Computed values

amorphous In-Ga-Zn oxide (In:Ga:Zn = 3:2:1), O atom (bonded to 2 Ga and 1 Zn; 3.88 Å from the defect) at an O vacancy holding one H (charge -1; as H on metal; the missing O was bonded to 2 In and 2 Ga; nearest metals In at 2.0 Å, In at 2.3 Å, Ga at 2.3 Å, Ga at 2.3 Å and In at 2.9 Å)
functional: r2SCAN
remark: not checked against measurements; a learned potential made the glass; it may ionize in a larger cell; metals trap two of the electrons, and in HSE06 such forms are almost never as stable as charge +1; without the cell's charged background, about 0.2 eV higher per unit of positive charge; with the core hole its sign may differ
O 1s binding energy shift without final-state effects, relative to the O average in the defect-free film: 0.42 eV
O 1s binding energy shift in the initial-state approximation, relative to the same atom without the defect: 0.10 eV

AlN(0001), with NH2 on three in four of the top Al atoms and NH3 on the rest, reaction RuCpEt(CO)2 → Ru(C5H5)Et(CO)* + CO (RuCpEt(CO)2 = dicarbonyl(cyclopentadienyl)(ethyl)ruthenium), 1.00 nm² cell, gas at 10 Pa
functional: transition-state theory on optB88-vdW//r2SCAN+rVV10
remark: r2SCAN+rVV10 missed its lab check on sticking probabilities; a lower path may exist; the polar slab has an unscreened field
log₁₀ of the net reaction rate per surface site (s⁻¹) at 150 °C, side reactions ignored: -16.5
log₁₀ of the net reaction rate per surface site (s⁻¹) at 250 °C, side reactions ignored: -13.4
log₁₀ of the net reaction rate per surface site (s⁻¹) at 350 °C, side reactions ignored: -11.2
log₁₀ of the net reaction rate per surface site (s⁻¹) at 450 °C, side reactions ignored: -9.6

decomposition of surface-bound CHCCHCO to surface-bound CCCHCO and hydrogen adatom on Co(0001)
functional: rev-vdW-DF2
remark: this method missed its lab check
barrier height from the adsorbed reactant to the transition state: 1.03 eV
apparent activation energy relative to the gas-phase reactant: -2.90 eV

amorphous TiO2 with 4.1 OH per nm², inhibitor layer of butanethiol (bound by BuSH + OH* → C4H9S* + H2O), 1.46 nm² cell
functional: rev-vdW-DF2//r2SCAN+rVV10
remark: r2SCAN+rVV10 missed its lab check on layers' densities and losses; one patch of a glass that a learned potential made; the full layer is unfavourable at 200 °C and 100 Pa
saturation density of molecules, until sites are exhausted or further molecules bind over 0.6 eV more weakly than the first: 3.4 molecules per nm²

gas-phase reaction InH2(iPr) → InH3 + propene
functional: ωB97M(2)//PBE0-D3(BJ)
remark: not checked against measurements
enthalpy of activation at 298 K (one step): 145.4 kJ mol⁻¹

o-HfO2 (Pca2₁, polar) with 1.56% of O sites vacant and uncompensated, zero stress, Hf32O63 supercell, single domain, axis 1 ∥ long axis, axis 3 ∥ P (fluorite reference)
functional: LDA
remark: not checked against measurements
piezoelectric stress constant e33: -1.60 C/m2
piezoelectric stress constant e31: -1.20 C/m2
piezoelectric stress constant e32: -1.35 C/m2
piezoelectric stress constant e15: -0.15 C/m2
piezoelectric stress constant e24: 0.71 C/m2

amorphous indium gallium zinc oxide with an atomic ratio of In:Ga:Zn = 1:3:2, O atom (bonded to 2 In and 1 Zn; 2.86 Å from the defect) at interstitial H (charge +1; as a hydroxyl; nearest metals Ga at 2.4 Å, Zn at 2.5 Å, Ga at 2.9 Å, In at 3.0 Å and In at 3.0 Å)
functional: r2SCAN
remark: not checked against measurements; a learned potential made the glass; without the cell's charged background, about 0.2 eV higher per unit of positive charge; with the core hole its sign may differ
O 1s binding energy shift without final-state effects, relative to the O average in the defect-free film: 0.08 eV
O 1s binding energy shift in the initial-state approximation, relative to the same atom without the defect: 0.39 eV

fluorinated monoclinic HfO2(-111) at a coverage of 18.3 F nm⁻², recoil ejection of F from the surface, PKA: F with 2 F–Hf bonds to the surface, depth from topmost atom: 0.78 Å, direction: outward normal, cell: 1.31 nm², temperature: 0 K
functional: r2SCAN molecular dynamics
remark: not checked against measurements; from the kinematics of one elastic head-on hit from behind, so not a sputtering threshold
lowest helium ion kinetic energy that can impart the threshold recoil: 14.4 eV
lowest neon ion kinetic energy that can impart the threshold recoil: 8.27 eV
lowest argon ion kinetic energy that can impart the threshold recoil: 9.45 eV
lowest krypton ion kinetic energy that can impart the threshold recoil: 13.7 eV
lowest xenon ion kinetic energy that can impart the threshold recoil: 18.7 eV
electron beam energy at the knock-on threshold: 67.1 keV

interstitial O in amorphous InGaZnO4 of low density (5.24 g/cm³), at a site where it rests at charge 0 as a peroxide ion, with O bonded to Ga at 1.93 Å, Zn at 2.25 Å, In at 2.48 Å, and O bonded to Zn at 2.11 Å, In at 2.15 Å, Zn at 2.38 Å, Fermi level at the conduction band minimum, against ½O2
functional: DD-PBE0
remark: a learned potential made the glass; not checked against measurements, and a related check on crystals missed; a single hole may be bound too weakly; one site in one model; a lower form of another sort isn't counted
E^f (q = -1): -0.59 eV

aqueous half-reaction [RuF(OH)(H2O)4]²⁺ + H⁺ + e⁻ ⇌ [RuF(H2O)5]²⁺
functional: ωB97M-V/SMD//B3LYP-D4 with no outer waters
remark: this method missed its lab check; the method's mean absolute error on like measurements is 0.49 V
standard reduction potential vs. SHE: 1.60 V

hexagonal La2O3 (P-3m1), vacancy of O, charge -1, spin 1/2, on the O site with 6 La at a mean 2.73 Å, about C3v symmetry, nucleus: O with 4 La at 2.31 to 2.40 Å, 2.37 Å from the atom with the most spin, mean of 3 alike
functional: HSE06
remark: this charge is never the stable one; the defect's images may have set the spin's place
Fermi contact hyperfine coupling a_iso of ¹⁷O: -1.17 MHz
anisotropic part b of the ¹⁷O hyperfine interaction (A∥ = a_iso + 2b): -3.12 MHz
quadrupolar coupling constant χ of oxygen-17: 0.98 MHz
quadrupolar asymmetry parameter ηQ: 0.57
Voronoi spin population of the atom: 0.062 electrons
Np↑ − Np↓ in the atom's PAW sphere: 0.011 electrons

12.5% Ge-substituted polar orthorhombic ZrO2 (space group Pca21), clustered dopant configuration, zero stress, Zr28Ge4O64 supercell, single domain, axis 1 ∥ long axis, axis 3 ∥ P (fluorite reference)
functional: r2SCAN
remark: not checked against measurements; uncertain, as one strain is very soft
piezoelectric charge coefficient (d33): -3.2 pm/V
piezoelectric charge coefficient (d31): -6.0 pm/V
piezoelectric charge coefficient (d32): -1.7 pm/V
piezoelectric charge coefficient (d15): -11.2 pm/V
piezoelectric charge coefficient (d24): 8.1 pm/V

hydrolytic ring opening of the silicon nitride model cluster Si(OH)2NH(SiH2NH) at the Si–N bond of Si(OH)2-NH with H3PO4 assistance in aqueous solution, 3 extra explicit H2O, [etchant] = 1 M, associative pathway
functional: ωB97M-V/SMD//B3LYP-D4
remark: this method missed its lab check; ωB97M-V's Si-N barriers are far below those from measured etch rates
free energy of activation ΔG_act (25 °C, max. rise from reactants or any prior minimum): 15.5 kJ mol⁻¹
log10 of the reaction rate per bond in 1/s from the Eyring equation at 25 °C with 1 M etchant: 10.1

elementary step WOF4* + Al* → WOF3* + AlF* on W(110)
functional: RPBE//rev-vdW-DF2
remark: this method puts whole depositions too far uphill
ΔrE for separately adsorbed species: -1.84 eV

ion-pair production in the gas phase (e + S3 → S2⁺ + S⁻ + e), parent molecule: trisulfur
functional: ωB97M-V//ωB97X-D3(BJ)
remark: not checked against measurements
0 K thermochemical limit for the reaction: 9.72 eV

an O vacancy with added 2 H near the interface of amorphous Al2O3 on amorphous SiO2, 1.2 Å into the amorphous Al2O3 from interface 1
functional: r2SCAN
remark: one site in one model; a nearby site is lower; a lower state of another sort isn't counted; includes a wider rearrangement of the stack; a lower structure may be missing; not checked against measurements
H binding energy, positive when bound, referenced to 2 separate H_i 2.1 Å into a-Al2O3, EF at mid-gap of a-Al2O3: 1.67 eV

amorphous Ta2O5 with 4.7 OH per nm², reaction O-[C3H9Si]* + MoO2Cl2 → O-MoOCl2(O[C3H9Si])* at a full inhibitor layer of (dimethylamino)trimethylsilane (bound by SiMe3(NMe2) + H* → SiC3H9* + C2H7N; 3.9 per nm²), less one molecule per cell,, 1.27 nm² cell
functional: r2SCAN+rVV10
remark: one patch of a glass that a learned potential made; the slab has a lower form
d_short(Si-O) of the reacting pairs at the TS: 1.98 Å
longer reacting Si-O distance at the transition state: 2.11 Å
length of the reacting Mo–O bond in the transition-state structure: 2.16 Å

third transition state for Si–N bond breaking in aqueous silicon nitride etching by H2O with the aid of H3PO4 (cluster model Si(NHSiH3)3-NH2), 3 further explicit waters, etchant at 1 mol/L, associative path; at this point: Si-O forms
functional: ωB97M-V/SMD//B3LYP-D4
Si-N WBO (bond to leaving group): 0.45
IAO atomic charge at the Si centre: 1.73 e
IAO charge on the leaving N: -0.75 e
Wiberg bond order (WBO) of the forming silicon–oxygen bond: 0.05

gas-phase reaction SiCl3N(C(CH3)(NCH(CH3)2))(CH(CH3)2) → CH3CH(CH3)NC(CH3)NC(CH3)CH3 + SiHCl3
functional: optB88-vdW//PBE0-D3(BJ)
remark: not checked against measurements
reaction enthalpy at 298 K: 149.6 kJ mol⁻¹

MoO(OH)Br2 on tetragonal MoSi2(112) with Si termination
functional: rev-vdW-DF2
remark: the surface itself rearranges
longest Mo-O bond length in the adsorbate: 2.32 Å
d_O–H of the adsorbed species: 0.99 Å

gaseous ICl⁻, doublet, anion of: iodine monochloride
functional: ωB97X-D3(BJ)
r(I-Cl): 2.845 Å

zinc-blende InSb (F-43m), interstitial Cl
functional: DD-RSH-CAM
remark: a lower state may be missing; this method missed its lab check
highest stable charge q: 1 e
lowest stable charge state q: 0.00 e

Hf0.5Zr0.5O2 with the monoclinic P21/c structure, Ba acceptors on 3.12% of the cation sublattice, O-site vacancies (1.56%) providing charge compensation, on a (001) polar-phase template at +2% epitaxial strain, in its own energetically favored orientation, one Zr16Hf15BaO63 quasirandom configuration
functional: r2SCAN+rVV10
remark: not checked against measurements
shortest axis of the pseudocubic unit cell: 5.143 Å
median of the three pseudocubic lattice parameters: 5.147 Å
largest of the three pseudocubic cell lengths: 5.377 Å

gas-phase dissociative ionization e⁻ + Ru(CO)3(PMe3) → Ru(CO)3⁺ + PMe3 + 2 e⁻
functional: PBE0-D3(BJ)//ωB97X-D3(BJ)
remark: not checked against measurements
0 K thermochemical limit for the reaction: 9.70 eV

CsCl-type AlRu
functional: RPBE + Boltzmann transport with electron-phonon scattering
remark: the same calculation in r2SCAN missed its lab check
phonon-limited electrical resistivity at 295 K: 7.26 uOhm cm
electron mean free path at 295 K, ρλ/ρph: 7.86 nm

wurtzite Al0.75Sc0.25N with Ca on 2.08% of the cation sites and Zr on 2.08% of the cation sites, stress-free, one quasi-random Al34Sc12ZrCaN48 cell, uniform polarization reversal through the layered hexagonal structure
functional: r2SCAN
remark: not checked against measurements
activation barrier for ferroelectric switching: 127.1 meV per formula unit
E_reversed − E_initial (dopants fixed in place): 9.9 meV per formula unit
ferroelectric polarization Ps along c, half of the total reversal 2P_s: 114.6 μC/cm²

gaseous 1,3-dimethylimidazol-2-ylidene (IMe), C atom (bonded to 2 N), isolated molecular species
functional: PBEsol ΔSCF on r2SCAN+rVV10 geometries
EB(C 1s) (E_vac = 0, calibrated to one experimental line): 290.19 eV
ΔEB(C 1s) relative to C bound to 4 H in CH4(g): -0.65 eV

O-terminated TiN(111) (1 ML of O on the sites of the next N layer, with H on one third of the O atoms), surface O atom (bonded to 3 Ti; accepting an H bond from N; 0.1 Å below the adsorbate-free surface's top heavy atom; one of 3 alike) beside reacted Mo(NMe2)4 (turned into C8H27MoN4 (with H3 from the slab, on O)), adsorbate coverage of 1.08 per nm²
functional: r2SCAN on r2SCAN+rVV10 geometries
remark: an idealized termination; other products may be lower
ground-state Bader charge of O: -1.24 e
net Bader charge of the core-ionized oxygen atom, core-hole charge included: -0.81 e
initial-state ΔBE(O 1s) range across like atoms (max − min): 0.06 eV

LiPt7 (Fm-3m), monocrystalline with (110) top facet, current flow in the plane of that facet and normal to [1-10], zero surface specularity
functional: r2SCAN + a Boltzmann size-effect model
remark: not checked against measurements; its bulk resistivity comes from a calculation that missed its lab check
thin-film resistivity at 295 K and 5 nm thickness: 18.8 uOhm cm
thin-film resistivity at 295 K and 10 nm thickness: 14.8 uOhm cm
thin-film resistivity at 295 K and 20 nm thickness: 12.8 uOhm cm

As dangling bond (backed by one Al, one Ga and one In) near the interface of Al2O3 on As-terminated In0.5Ga0.5As(001), 1.0 Å into the In0.5Ga0.5As from interface 2, the lower As-terminated (001) face of In0.5Ga0.5As against Al2O3, total charge +1, reaction: As-H + H on an anion → bare As + H2
functional: HISS
remark: one path at one site in one model; the bonds that change differ from those named; an end point may not be fully relaxed; more than one step, with one saddle converged; the path dips below its start; a lower spin state wasn't relaxed; not checked against measurements
activation energy of the forward reaction: 1.51 eV

otherwise H-covered Si(001)-2×1, strained by −1.5% in its plane, reaction Cl* + H* → HCl(g) (recombinative desorption) with one atom from each of two neighbouring top atoms that aren't dimerised (SiH-Cl and SiH-H), 2.29 nm² cell
functional: transition-state theory on rev-vdW-DF2//r2SCAN+rVV10
remark: r2SCAN+rVV10 missed its lab check on barriers; a lower path may exist
log10 of k in 1/s for the activated step at a temperature of 400 °C: -1.1
log10 of k in 1/s for the activated step at a temperature of 600 °C: 2.1
log10 of k in 1/s for the activated step at a temperature of 800 °C: 4.2
log10 of k in 1/s for the activated step at a temperature of 1000 °C: 5.6

CH3CH2I on the (110) surface of molybdenum precovered with 2.7 CH2CHCH2 species per nm², surface cell area 1.12 nm²
functional: rev-vdW-DF2
remark: this method missed its lab check on clean surfaces
adsorption energy E_ads (negative = bound): -1.10 eV
ΔΔE_ads vs. clean surface (positive = weaker binding): 0.31 eV